DFT (PBE) gives monoclinic MgInAl10 (#12) a volume of 17.8 Å³ per atom.